DFT results

monoclinic GaInO<sub>3</sub> in No. 12
functional: HSE06@PBE
theoretical minimum vertical band gap: 3.029 eV
experimental value: band gap = 3.3 eV (β-Ga2O3 type, approximate)

trigonal W<sub>4</sub>S<sub>7</sub>Se in No. 156, biaxially strained by -0.5% in the (0001) plane
functional: PET-MAD-S 1.6+D3(BJ) (machine-learned potential)
mean atomic volume: 18.1 Å^3/atom

hexagonal La<sub>5</sub>Sn<sub>3</sub> in No. 193, using the La<sub>5</sub>Bi<sub>3</sub> cell parameters
functional: GGA-PBE
DOS within ~0.4 eV of E<sub>F</sub>: 1.212 states/eV per atom

rhombohedral In<sub>2</sub>PAs in No. 160
functional: GGA-PBE
structural energy difference relative to the Pca21 form: -117.9 meV per atom